{"formula": "Mo(PO₄)F", "sg": "C2/m", "case": "at 600 K", "xc": "r²SCAN+U", "cubic anharmonicity of the forces at classical thermal amplitudes as a percentage of the harmonic term": 19, "percentage share of four-phonon interactions in the scattering of heat-conducting phonons": 29, "percentage contribution of tunneling to thermal conductivity": 22}
{"formula": "HfPN3", "sg": "C2/c", "case": "at 300 K", "xc": "r2SCAN", "cubic anharmonicity of the forces at classical thermal amplitudes as a percentage of the harmonic term": 12, "percentage share of four-phonon interactions in the scattering of heat-conducting phonons": 9, "percentage contribution of tunneling to thermal conductivity": 5}
{"formula": "Ca₂HfS₄", "sg": "Cmmm", "case": "at 600 K", "xc": "r2SCAN", "cubic anharmonicity of the forces at classical thermal amplitudes as a percentage of the harmonic term": 27, "percentage share of four-phonon interactions in the scattering of heat-conducting phonons": 10, "percentage contribution of tunneling to thermal conductivity": 9}
{"formula": "NbFeRuAl", "sg": "F-43m", "case": "at 300 K", "xc": "r2SCAN", "cubic anharmonicity of the forces at classical thermal amplitudes as a percentage of the harmonic term": 9, "percentage share of four-phonon interactions in the scattering of heat-conducting phonons": 4, "percentage contribution of tunneling to thermal conductivity": 0.00}
{"formula": "SiPN3", "sg": "P21", "case": "at 300 K", "xc": "r2SCAN", "cubic anharmonicity of the forces at classical thermal amplitudes as a percentage of the harmonic term": 11, "percentage share of four-phonon interactions in the scattering of heat-conducting phonons": 4, "percentage contribution of tunneling to thermal conductivity": 0.00}
{"formula": "Sr₇Os₄O₁₉", "sg": "C2/m", "case": "at 600 K", "xc": "r2SCAN", "cubic anharmonicity of the forces at classical thermal amplitudes as a percentage of the harmonic term": 24, "percentage share of four-phonon interactions in the scattering of heat-conducting phonons": 18, "percentage contribution of tunneling to thermal conductivity": 48}
{"formula": "La₂SiO₅", "sg": "P2₁/c", "case": "at 600 K", "xc": "r2SCAN", "cubic anharmonicity of the forces at classical thermal amplitudes as a percentage of the harmonic term": 20, "percentage share of four-phonon interactions in the scattering of heat-conducting phonons": 11, "percentage contribution of tunneling to thermal conductivity": 43}
{"formula": "Y₂SiCl₂", "sg": "P-3m1", "case": "at 300 K", "xc": "r²SCAN+rVV10", "cubic anharmonicity of the forces at classical thermal amplitudes as a percentage of the harmonic term": 20, "percentage share of four-phonon interactions in the scattering of heat-conducting phonons": 7, "percentage contribution of tunneling to thermal conductivity": 1}
{"formula": "La₃InO₆", "sg": "Cmc2₁", "case": "at 600 K", "xc": "r2SCAN", "cubic anharmonicity of the forces at classical thermal amplitudes as a percentage of the harmonic term": 25, "percentage share of four-phonon interactions in the scattering of heat-conducting phonons": 13, "percentage contribution of tunneling to thermal conductivity": 30}
{"formula": "Ca₃Zn₃Te₂O₁₂", "sg": "Ia-3d", "case": "at 600 K", "xc": "r2SCAN", "cubic anharmonicity of the forces at classical thermal amplitudes as a percentage of the harmonic term": 21, "percentage share of four-phonon interactions in the scattering of heat-conducting phonons": 8, "percentage contribution of tunneling to thermal conductivity": 35}
{"formula": "Ba3Fe2RhO9", "sg": "P63mc", "case": "at 600 K", "xc": "r²SCAN+U", "cubic anharmonicity of the forces at classical thermal amplitudes as a percentage of the harmonic term": 25, "percentage share of four-phonon interactions in the scattering of heat-conducting phonons": 12, "percentage contribution of tunneling to thermal conductivity": 31}
{"formula": "CdS", "sg": "R3m", "case": "at 300 K", "xc": "r²SCAN+rVV10", "cubic anharmonicity of the forces at classical thermal amplitudes as a percentage of the harmonic term": 24, "percentage share of four-phonon interactions in the scattering of heat-conducting phonons": 37, "percentage contribution of tunneling to thermal conductivity": 2}